Ga3AlP2Sb2 in P3m1, (11-20) surface, 10.2 Å film | hybrid DFT (HSE06) | theoretical band gap 1.43 eV
(110)-oriented Sr2Nb2O7 surface in C2/m, No. 12, 11.2 Å film | hybrid DFT (HSE06) | theoretical band gap 5.69 eV [experimental value: bulk Sr2Nb2O7 ((110) layered perovskite, Cmc21): band gap 4.1 eV]
CdHg2S3 in Cc, No. 9 | HISS+SOC | theoretical band gap 1.34 eV
(110)-oriented BeZnS2 surface in I-42d, No. 122, 3.6 Å film | hybrid DFT (HSE06) | theoretical band gap 4.88 eV
SrScIn in P4/nmm | DFT (r2SCAN) | theoretical band gap 0.00 eV
SnGe2 in I-4m2, (100) surface, 6.3 Å film, hydrogen-capped | DFT (r2SCAN) | theoretical band gap 1.00 eV
La4Zn3Ga in R-3m, No. 166 | hybrid DFT (HSE06) | theoretical band gap 0.00 eV
(100)-oriented MgZn2SSe2 surface in I-4m2, No. 119, 9.9 Å film | HSE03 | theoretical band gap 2.99 eV
CrIr in Cmmm, (100) surface, 5.7 Å film | DFT (r2SCAN) (remark: doubtful) | theoretical band gap 0.00 eV
(100)-oriented LaCoAl surface in Pbcm, No. 57, 16.7 Å film | vdW-DF3-opt1 | theoretical band gap 0.00 eV
(001)-oriented CaBi2O4 surface in C2/m, No. 12, 12.2 Å film | hybrid DFT (HSE06) | theoretical band gap 3.24 eV
KCdFBrCl in Pm, No. 6 | hybrid DFT (HSE06) | theoretical band gap 4.62 eV
MgZnS2 in P3m1 | hybrid DFT (HSE06) | theoretical band gap 3.72 eV
Mg2BN2Br, (010) film, about 10 Å thick | optB86b-vdW | theoretical band gap 2.25 eV
(101)-oriented Nb8Ru surface in I4/mmm, No. 139, 6.1 Å film | r2SCAN+SOC | theoretical band gap 0.00 eV
Si2SeS in P1, No. 1 | TPSSh | theoretical band gap 0.89 eV
MgLaNi2Si2 in P-3m1, (11-20) surface, 4.1 Å film | hybrid DFT (HSE06) | theoretical band gap 0.00 eV
(110)-oriented Y3Ru2Au surface in P4/mmm, No. 123, 12.0 Å film | rev-vdW-DF2 | theoretical band gap 0.00 eV
Sr2NF, (001) slab, about 13 Å thick, with Cl for the outermost F | hybrid DFT (HSE06) | theoretical band gap 2.20 eV
ThIrBi, (110) slab, about 7 Å thick, with La for the outermost Th | hybrid DFT (HSE06) | theoretical band gap 0.00 eV
Y2PtIn, (110) film, about 10 Å thick (on the ordered crystal's own axes), with Ga for the outermost In | hybrid DFT (HSE06) | theoretical band gap 0.00 eV
LaNbPO in P4/nmm, No. 129 | MS0 | theoretical band gap 0.00 eV
Ti4FeNi, (110) slab, about 8 Å thick, with Cr for the outermost Fe | DFT-PBEsol | theoretical band gap 0.00 eV
(110)-oriented TiAuAl surface in F-43m, No. 216, 10.7 Å film | DFT (LDA) | theoretical band gap 0.00 eV